Relaxed structures from a DFT study of Fe on Si's site at the Si core of the 90° Shockley partial in SiC (F-43m)

They can include metastable forms and reference structures, such as a clean host or a free molecule. Learned potentials proposed many of the starting structures, and made any amorphous part.

The defect in the dipole's cell (C288FeSi287, net moment 4 μB), relaxed in r2SCAN:
576
Lattice="15.0888 -15.1411 0.0158 16.9147 15.1411 -0.0209 0 0 12.3218" pbc="T T T"
C 8.443 -7.884 0.014
C 15.644 -5.364 0.006
C 20.927 -5.379 0.008
Si 22.7 -4.784 0.024
Si 6.604 -4.703 0.01
Si 17.431 -4.735 0.004
C 22.752 -2.899 0.025
C 27.847 -2.915 0.005
C 6.535 -2.816 0.006
C 12.188 -2.821 0.002
C 17.536 -2.845 0.003
Si 14.028 -2.197 0.004
C 2.648 -0.307 0.005
C 14.282 -0.313 0.004
Si 6.063 0.359 0.036
C 16.274 2.211 0
C 27.271 2.158 0.001
C 11.077 2.353 0.004
Si 18.077 2.842 -0.005
Si 12.828 2.903 0.007
C 18.152 4.732 0.001
C 23.549 4.68 0.027
C 12.87 4.768 0.01
Si 25.352 5.329 0.002
Si 9.346 5.396 -0.006
Si 14.631 5.38 0.005
Si 19.95 5.353 0.004
C 9.341 7.248 0.001
C 14.638 7.257 0.007
C 19.967 7.251 0
Si 11.106 7.856 0.022
Si 16.402 7.889 -0.001
Si 21.756 7.885 0.004
C 11.083 9.718 0.048
C 16.366 9.776 -0.006
C 21.733 9.786 -0.007
Si 12.829 10.357 0.005
Si 18.131 10.41 -0.011
Si 23.544 2.755 0.064
Si 24.523 -2.322 0.17
Si 10.912 0.51 0.153
C 25.057 -0.499 0.604
Si 8.822 0.517 1.207
C 26.591 -0.492 1.312
C 13.058 -12.935 1.54
Si 14.821 -12.297 1.542
C 14.741 -10.407 1.544
C 20.033 -10.363 1.529
Si 11.133 -9.805 1.548
Si 16.51 -9.773 1.543
C 11.131 -7.886 1.545
C 16.493 -7.885 1.544
C 21.776 -7.876 1.541
Si 12.93 -7.254 1.547
Si 18.262 -7.251 1.543
C 12.964 -5.351 1.548
C 18.291 -5.368 1.545
C 7.552 -5.304 1.546
Si 20.066 -4.752 1.547
Si 9.368 -4.665 1.511
Si 14.77 -4.729 1.547
C 20.147 -2.868 1.541
C 3.829 -2.815 1.548
C 9.413 -2.736 1.457
Si 11.336 -2.152 1.533
Si 16.692 -2.204 1.542
C 22.169 -0.381 1.49
C 16.929 -0.318 1.529
Si 18.756 0.311 1.5
Si 30.18 0.312 1.501
C 3.266 2.228 1.527
C 13.648 2.221 1.547
C 18.958 2.199 1.529
C 8.453 2.33 1.481
Si 26.271 2.726 1.549
Si 20.793 2.804 1.533
Si 4.985 2.908 1.515
Si 15.425 2.851 1.544
Si 10.204 2.955 1.535
C 15.496 4.737 1.544
C 20.846 4.708 1.542
C 26.245 4.665 1.536
C 10.222 4.802 1.544
Si 6.696 5.41 1.514
Si 11.992 5.386 1.549
Si 17.275 5.368 1.541
C 22.668 7.249 1.547
C 17.291 7.259 1.54
Si 13.75 7.876 1.548
Si 19.072 7.89 1.538
C 13.715 9.752 1.548
C 19.043 9.786 1.533
Si 15.465 10.397 1.534
Si 20.823 10.429 1.531
C 15.374 12.282 1.519
Si 17.114 12.93 1.516
C 16.897 14.822 1.502
Si 23.547 -7.289 1.553
Si 7.546 -7.235 1.557
C 23.542 -5.442 1.561
Si 25.292 -4.835 1.626
C 14.874 -2.835 1.55
Si 21.923 -2.271 1.554
Si 26.966 -2.328 1.553
Si 5.614 -2.145 1.563
C 5.339 -0.257 1.618
C 11.755 -0.299 1.598
Si 3.49 0.342 1.554
Si 13.497 0.329 1.564
Si 22.654 5.327 1.566
C 11.99 7.247 1.559
C 25.263 -2.992 1.715
C 24.384 2.107 1.655
Si 23.919 0.232 1.868
C 9.099 -0.277 2.911
Si 8.599 -2.106 3.027
C 29.281 -0.336 3.002
Si 21.338 0.268 3.019
Si 27.404 0.265 2.958
Si 7.577 2.956 3.023
C 7.58 4.809 3.047
C 15.717 -12.927 3.082
Si 17.467 -12.287 3.085
C 12.053 -10.422 3.085
C 17.397 -10.402 3.083
Si 13.837 -9.783 3.084
Si 19.15 -9.759 3.08
C 8.444 -7.888 3.094
C 13.824 -7.887 3.085
C 19.132 -7.886 3.083
Si 15.609 -7.257 3.084
Si 20.895 -7.27 3.083
Si 10.237 -7.233 3.083
C 15.644 -5.366 3.086
C 20.903 -5.413 3.087
C 10.257 -5.305 3.073
Si 22.669 -4.843 3.093
Si 12.079 -4.704 3.089
Si 17.43 -4.735 3.085
Si 6.653 -4.641 3.09
C 22.675 -3.018 3.09
C 27.849 -2.902 3.1
C 12.162 -2.805 3.102
C 17.531 -2.847 3.083
C 6.649 -2.673 3.086
Si 2.868 -2.199 3.08
Si 14.02 -2.191 3.095
Si 19.323 -2.223 3.079
C 2.62 -0.309 3.07
C 14.29 -0.307 3.119
C 19.541 -0.335 3.059
Si 0.823 0.321 3.059
Si 10.867 0.348 3.104
Si 16.099 0.324 3.09
C 11.017 2.239 3.067
C 16.283 2.211 3.082
C 21.657 2.156 3.096
C 27.246 2.163 3.061
C 5.825 2.357 3.064
Si 18.085 2.84 3.075
Si 29.036 2.819 3.055
Si 12.791 2.857 3.082
C 12.847 4.737 3.087
C 18.159 4.734 3.079
C 23.546 4.679 3.127
Si 25.353 5.325 3.084
Si 9.343 5.405 3.079
Si 14.619 5.364 3.084
Si 19.956 5.357 3.082
C 14.63 7.245 3.086
C 9.339 7.257 3.085
C 19.977 7.263 3.078
Si 11.108 7.85 3.104
Si 16.397 7.883 3.08
Si 21.772 7.903 3.082
C 11.091 9.702 3.13
C 16.361 9.77 3.074
C 21.763 9.827 3.072
Si 12.828 10.36 3.093
Si 18.125 10.406 3.07
C 18.026 12.294 3.058
Si 14.467 12.917 3.051
Si 6.014 0.507 3.204
Si 23.533 2.756 3.184
Si 24.356 -2.346 3.267
C 23.843 -0.513 3.731
Si 8.101 0.516 4.253
C 22.302 -0.502 4.405
C 26.735 -0.38 4.544
C 13.04 -12.939 4.617
Si 14.812 -12.302 4.622
C 14.736 -10.41 4.625
C 20.03 -10.361 4.628
Si 11.151 -9.782 4.627
Si 16.506 -9.776 4.625
C 11.14 -7.873 4.623
C 16.489 -7.888 4.625
C 21.777 -7.876 4.623
Si 18.259 -7.255 4.623
Si 23.546 -7.28 4.64
Si 7.544 -7.236 4.633
Si 12.936 -7.249 4.625
C 12.97 -5.351 4.625
C 18.286 -5.375 4.625
C 23.544 -5.426 4.646
C 7.55 -5.308 4.628
Si 20.06 -4.766 4.625
Si 9.362 -4.665 4.624
Si 14.773 -4.73 4.627
C 20.134 -2.892 4.623
C 3.806 -2.834 4.616
C 14.88 -2.84 4.63
C 9.4 -2.736 4.625
Si 21.905 -2.328 4.612
Si 26.961 -2.271 4.63
Si 16.694 -2.205 4.625
Si 5.574 -2.145 4.617
C 5.158 -0.284 4.641
C 16.93 -0.319 4.627
Si 3.414 0.331 4.63
Si 18.736 0.314 4.606
Si 30.153 0.308 4.563
C 3.255 2.227 4.613
C 13.634 2.222 4.627
C 18.945 2.204 4.619
C 8.439 2.325 4.553
Si 15.421 2.847 4.621
Si 20.774 2.818 4.621
Si 26.342 2.806 4.634
Si 4.978 2.911 4.614
Si 10.193 2.905 4.603
C 15.492 4.734 4.623
C 20.839 4.718 4.626
C 26.281 4.71 4.619
C 10.216 4.77 4.612
Si 22.647 5.338 4.647
Si 6.697 5.406 4.596
Si 11.984 5.373 4.629
Si 17.274 5.364 4.62
C 11.987 7.237 4.64
C 17.289 7.254 4.619
C 22.664 7.255 4.627
Si 13.748 7.868 4.627
Si 19.07 7.885 4.618
C 13.716 9.742 4.627
C 19.037 9.777 4.61
Si 15.462 10.396 4.613
Si 20.815 10.42 4.61
C 15.369 12.285 4.598
Si 17.109 12.93 4.595
C 16.883 14.823 4.571
Si 25.301 -4.824 4.684
C 25.278 -2.973 4.739
Si 11.289 -2.154 4.657
C 11.569 -0.269 4.708
Si 13.428 0.34 4.656
C 24.559 2.141 4.739
Si 24.989 0.259 4.952
C 7.81 -0.283 5.952
Si 21.511 0.259 6.049
Si 8.309 -2.136 6.093
C 19.629 -0.339 6.105
C 29.363 -0.339 6.121
Si 6.025 0.348 6.145
Si 27.569 0.263 6.078
C 21.689 2.156 6.138
C 5.876 2.252 6.128
Si 7.584 2.941 6.099
C 7.578 4.796 6.129
Si 18.126 10.406 6.15
C 18.027 12.294 6.139
Si 14.472 12.907 6.139
C 15.712 -12.928 6.164
Si 17.465 -12.289 6.167
C 12.056 -10.415 6.169
C 17.397 -10.399 6.165
Si 13.839 -9.78 6.168
Si 19.149 -9.743 6.162
C 8.443 -7.885 6.175
C 13.824 -7.883 6.167
C 19.138 -7.869 6.164
Si 15.609 -7.256 6.167
Si 20.907 -7.253 6.164
Si 10.24 -7.24 6.164
C 15.644 -5.364 6.168
C 20.927 -5.38 6.169
C 10.268 -5.325 6.154
Si 22.7 -4.785 6.185
Si 6.599 -4.701 6.165
Si 12.086 -4.715 6.166
Si 17.431 -4.735 6.166
C 22.753 -2.899 6.185
C 27.846 -2.916 6.166
C 6.524 -2.814 6.154
C 12.185 -2.821 6.171
C 17.536 -2.845 6.165
Si 2.87 -2.198 6.164
Si 14.025 -2.198 6.17
Si 19.334 -2.221 6.155
C 2.596 -0.312 6.169
C 14.274 -0.314 6.178
Si 0.806 0.318 6.151
Si 16.081 0.322 6.16
C 16.272 2.21 6.163
C 27.27 2.157 6.163
C 11.067 2.344 6.16
Si 18.076 2.841 6.158
Si 23.544 2.755 6.224
Si 29.047 2.829 6.151
Si 12.82 2.898 6.165
C 18.151 4.731 6.162
C 23.549 4.68 6.187
C 12.866 4.764 6.169
Si 25.353 5.329 6.163
Si 9.344 5.392 6.15
Si 14.628 5.377 6.165
Si 19.949 5.352 6.165
C 9.34 7.246 6.16
C 19.965 7.249 6.161
C 14.635 7.254 6.167
Si 11.105 7.854 6.182
Si 16.4 7.886 6.16
Si 21.755 7.884 6.164
C 11.082 9.717 6.209
C 16.362 9.772 6.154
C 21.73 9.783 6.152
Si 12.828 10.356 6.166
Si 24.523 -2.322 6.331
Si 10.889 0.501 6.308
C 25.057 -0.499 6.765
Si 8.768 0.523 7.322
C 26.592 -0.493 7.474
C 9.394 -2.719 7.623
C 8.453 2.339 7.622
C 13.057 -12.936 7.703
Si 14.82 -12.298 7.706
C 14.741 -10.408 7.707
C 20.035 -10.369 7.687
Si 11.133 -9.805 7.71
Si 16.51 -9.774 7.706
C 11.13 -7.886 7.707
C 16.493 -7.886 7.706
C 21.778 -7.881 7.701
Si 12.93 -7.254 7.708
Si 18.263 -7.252 7.706
Si 23.547 -7.29 7.713
Si 7.544 -7.235 7.716
C 12.964 -5.352 7.711
C 18.292 -5.37 7.706
C 23.543 -5.443 7.721
C 7.548 -5.304 7.703
Si 20.067 -4.753 7.708
Si 9.36 -4.658 7.672
Si 14.77 -4.731 7.709
C 20.148 -2.869 7.702
C 3.812 -2.835 7.708
C 14.874 -2.838 7.713
Si 21.923 -2.272 7.715
Si 26.966 -2.328 7.714
Si 11.32 -2.153 7.698
Si 16.692 -2.205 7.704
Si 5.589 -2.15 7.701
C 22.17 -0.382 7.65
C 5.267 -0.311 7.656
C 16.928 -0.319 7.692
Si 3.485 0.327 7.694
Si 13.472 0.329 7.734
Si 18.756 0.31 7.662
Si 30.178 0.311 7.668
C 3.273 2.222 7.685
C 13.637 2.219 7.709
C 18.957 2.198 7.691
Si 26.271 2.726 7.71
Si 15.419 2.848 7.705
Si 20.793 2.803 7.694
Si 5 2.894 7.665
Si 10.199 2.959 7.685
C 15.492 4.735 7.705
C 20.845 4.707 7.703
C 26.245 4.665 7.697
C 10.223 4.804 7.702
Si 22.654 5.326 7.726
Si 6.7 5.403 7.672
Si 11.991 5.386 7.707
Si 17.272 5.365 7.702
C 11.99 7.247 7.719
C 22.667 7.247 7.707
C 17.288 7.255 7.701
Si 13.749 7.875 7.708
Si 19.068 7.885 7.699
C 13.714 9.751 7.709
C 19.036 9.778 7.692
Si 15.464 10.395 7.695
Si 20.815 10.42 7.691
C 15.372 12.28 7.681
Si 17.111 12.929 7.678
C 16.891 14.82 7.673
Si 25.292 -4.836 7.787
C 11.708 -0.295 7.774
C 24.384 2.107 7.816
C 25.264 -2.993 7.876
Si 23.919 0.232 8.029
C 8.946 -0.245 9.086
Si 27.404 0.265 9.121
C 15.725 -12.929 9.243
Si 17.478 -12.292 9.242
C 12.053 -10.422 9.247
C 17.401 -10.406 9.244
Si 13.837 -9.784 9.245
Si 19.156 -9.765 9.239
C 13.824 -7.888 9.246
C 19.134 -7.89 9.244
Si 15.609 -7.258 9.246
Si 20.897 -7.273 9.243
Si 10.235 -7.231 9.244
C 15.645 -5.367 9.247
C 20.904 -5.415 9.248
C 10.254 -5.301 9.233
Si 6.645 -4.651 9.245
Si 17.431 -4.736 9.246
C 17.533 -2.848 9.244
C 6.631 -2.691 9.238
Si 2.872 -2.206 9.24
Si 19.324 -2.224 9.24
Si 8.552 -2.11 9.191
C 2.638 -0.314 9.235
C 19.543 -0.336 9.219
C 29.281 -0.336 9.167
Si 0.835 0.319 9.224
Si 16.094 0.323 9.249
Si 21.338 0.268 9.18
C 11 2.248 9.23
C 16.279 2.21 9.242
C 27.246 2.163 9.223
C 5.87 2.39 9.215
Si 18.083 2.839 9.236
Si 29.037 2.818 9.217
Si 12.783 2.858 9.243
Si 7.6 2.957 9.178
C 12.844 4.737 9.248
C 18.156 4.732 9.24
C 7.595 4.813 9.209
Si 25.353 5.326 9.245
Si 9.35 5.411 9.238
Si 14.617 5.363 9.245
Si 19.955 5.355 9.242
C 14.628 7.245 9.247
C 9.343 7.261 9.246
C 19.975 7.259 9.239
Si 16.396 7.881 9.241
Si 21.769 7.898 9.243
C 16.36 9.769 9.236
C 21.759 9.817 9.231
Si 18.125 10.404 9.23
C 18.027 12.293 9.22
Si 14.468 12.917 9.213
C 8.442 -7.887 9.254
Si 22.669 -4.844 9.254
Si 12.078 -4.705 9.25
C 22.675 -3.018 9.251
C 27.85 -2.901 9.261
C 12.157 -2.805 9.262
Si 14.017 -2.193 9.256
C 14.28 -0.309 9.277
Si 10.807 0.368 9.269
Fe 6.03 0.47 9.315
C 21.657 2.155 9.257
Si 23.533 2.756 9.345
C 23.546 4.679 9.288
Si 11.111 7.853 9.265
C 11.093 9.704 9.291
Si 12.829 10.361 9.255
Si 24.356 -2.347 9.428
C 23.843 -0.513 9.892
Si 8.103 0.555 10.536
C 22.303 -0.502 10.566
C 26.734 -0.38 10.706
Si 30.159 0.309 10.725
C 8.449 2.346 10.74
C 16.896 14.823 10.736
C 13.044 -12.939 10.778
Si 14.816 -12.302 10.781
C 14.738 -10.411 10.785
C 20.038 -10.367 10.79
Si 11.151 -9.782 10.787
Si 16.509 -9.777 10.784
C 11.14 -7.873 10.782
C 16.49 -7.889 10.786
C 21.78 -7.876 10.785
Si 18.26 -7.256 10.783
Si 23.548 -7.279 10.801
Si 7.543 -7.237 10.795
Si 12.936 -7.249 10.785
C 12.97 -5.352 10.784
C 18.287 -5.376 10.786
C 23.545 -5.425 10.807
C 7.547 -5.307 10.789
Si 20.06 -4.766 10.785
Si 25.302 -4.823 10.845
Si 9.359 -4.664 10.783
Si 14.774 -4.731 10.786
C 20.134 -2.892 10.783
C 3.814 -2.84 10.775
C 14.881 -2.841 10.788
C 9.39 -2.729 10.781
Si 21.906 -2.328 10.773
Si 26.961 -2.271 10.791
Si 5.591 -2.169 10.785
Si 11.282 -2.155 10.815
Si 16.695 -2.205 10.784
C 16.932 -0.319 10.784
Si 3.468 0.335 10.774
Si 13.42 0.342 10.81
Si 18.737 0.314 10.765
C 3.278 2.226 10.77
C 13.629 2.223 10.786
C 18.945 2.203 10.779
Si 15.419 2.847 10.781
Si 20.773 2.818 10.782
Si 26.341 2.806 10.795
Si 5.006 2.899 10.774
Si 10.206 2.92 10.777
C 15.491 4.734 10.784
C 20.838 4.717 10.787
C 26.28 4.71 10.78
C 10.219 4.779 10.777
Si 22.647 5.338 10.808
Si 6.703 5.405 10.757
Si 11.988 5.377 10.792
Si 17.274 5.364 10.781
C 11.989 7.241 10.802
C 17.289 7.254 10.78
C 22.664 7.254 10.789
Si 13.75 7.87 10.789
Si 19.07 7.884 10.779
C 13.718 9.744 10.788
C 19.037 9.777 10.771
Si 15.465 10.397 10.775
Si 20.817 10.415 10.769
C 15.373 12.287 10.759
Si 17.115 12.931 10.757
C 25.278 -2.972 10.901
C 5.233 -0.333 10.882
C 11.541 -0.265 10.857
C 24.558 2.141 10.9
Si 24.989 0.259 11.113
C 7.835 -0.288 12.19
Si 21.51 0.259 12.21
Si 27.57 0.264 12.238
C 15.72 -12.928 12.322
Si 17.471 -12.289 12.322
C 12.056 -10.415 12.328
C 17.4 -10.4 12.324
Si 13.839 -9.779 12.327
Si 19.152 -9.744 12.32
C 13.824 -7.883 12.327
C 19.139 -7.869 12.324
Si 15.609 -7.256 12.327
Si 20.907 -7.252 12.324
Si 10.24 -7.241 12.324
C 10.27 -5.327 12.311
Si 12.087 -4.715 12.324
Si 2.887 -2.198 12.321
Si 19.334 -2.221 12.316
Si 8.323 -2.147 12.271
C 19.629 -0.338 12.265
C 29.364 -0.339 12.28
Si 0.828 0.322 12.308
Si 16.085 0.323 12.314
C 21.688 2.157 12.298
C 5.883 2.255 12.312
Si 29.048 2.829 12.31
Si 7.588 2.952 12.286
C 7.58 4.802 12.297
C 18.038 12.3 12.301
Si 14.473 12.908 12.3
